DFT results

When As4NbV(010) (space group Cm) (thickness t = 8.4 Å) is calculated with DFT-PBE, the WF is 4.5 eV.
We ran DFT-r2SCAN on the (101) surface of Zr2Rh (space group I4/mcm) (6.3 Å film) and found that its WF is 3.8 eV.